{"compound": "free-standing (111) slab of polar orthorhombic (Pca21) ZrO2 with 5 cation layers", "system": "polar axis c, with 2 × (O replaced by NH) on each face per 46 Å² cell", "method": "LDA on r2SCAN+rVV10 geometries", "remark": "not checked against measurements", "energy of the crystal that it was cut from relative to the bulk monoclinic (P21/c) phase [meV per cation]": 40.1}
{"compound": "slab model of the tetragonal HfO2 (100) surface (P42/nmc, free-standing, 12 cation layers)", "system": "indexed on a 3.6 × 3.6 × 5.2 Å cell, bare", "method": "r2SCAN on r2SCAN+rVV10 geometries", "remark": "not checked against measurements", "energy of the crystal that it was cut from relative to the bulk monoclinic (P21/c) phase [meV per cation]": 147.5}